Calculated properties

| Formula | Space group | Method | Bulk modulus [GPa] | measured |
|---|---|---|---|---|
| ZnBaP2Se6 | P2_1 | DFT-PBEsol | 20 | - |
| B2CN | Pmma | DFT-r2SCAN | 341 | - |
| CdIn | R-3m | DFT (LDA) | 55 | - |
| Mg6ZnVO8 | P4/mmm | r2SCAN+U | 172 | - |
| ordered Sb2Te0.5Se2.5 | P2_1 | r2SCAN+rVV10 | 19 | - |
| Be2ZrC2 | P-3m1 | DFT-r2SCAN | 216 | - |
| In4ZnMgGe2P8 | P-42m | DFT-r2SCAN | 72 | - |
| Hf3C2O | C2/m | DFT-r2SCAN | 231 | - |
| SnInCa | P6_3/mmc | DFT-PBEsol | 41 | - |
| LaMgAsO | P4/nmm | DFT-r2SCAN | 68 | - |
| Mg3Al4C4S | P63/mmc | DFT-r2SCAN | 130 | - |
| Cm7Mo7O30 | R-3 | r2SCAN+U | 136 | - |
| SnBi2S4 | P6_3mc | r2SCAN+rVV10 | 40 | - |
| Sc4SiTe3 | P2/c | DFT-r2SCAN | 67 | - |
| Li2O | P42/mnm | DFT-r2SCAN | 71 | Li2O (anti-fluorite, Fm-3m): bulk modulus = 90 GPa |
| Pd2OCl2 | I4_1/amd | DFT-r2SCAN | 55 | - |
| NdLa4O3 | P6_3/mmc | DFT-r2SCAN | 65 | - |
| ordered Na0.25Li2.75P | R-3m | r2SCAN+rVV10 | 45 | - |
| Ga8CaSr2 | Immm | DFT-r2SCAN | 53 | - |
| InRuFeTa | F-43m | DFT-r2SCAN | 172 | - |
| RuV2Si | Pma2 | DFT-r2SCAN | 246 | - |
| zinc-blende GaSb | - | DFT-r2SCAN | 53 | bulk modulus = 56.3 GPa (zincblende) |
| WO3 | P63 | DFT-r2SCAN | 51 | WO3 (P21/c): bulk modulus = 27 GPa |
| Hf3TaWReB4 | Pm | DFT-r2SCAN | 251 | - |
| Al2B5 | C2/m | DFT-r2SCAN | 178 | - |
| Ni3Co2Ti4ScLi3Ge5 | P1 | r2SCAN+rVV10 | 145 | - |
| NaTi2BrCl8 | C2/c | r2SCAN+U+rVV10 | 17 | - |
| CsCoO2 | I-42d | r2SCAN+U | 61 | - |
| Hf3Ge | P4_2/n | DFT-r2SCAN | 130 | - |
| FePd4 | I4/m | DFT-r2SCAN | 184 | - |
| LaTh3Te4 | P4/mmm | r2SCAN+rVV10 | 79 | - |
| ScBr2Cl | Immm | r2SCAN+rVV10 | 24 | - |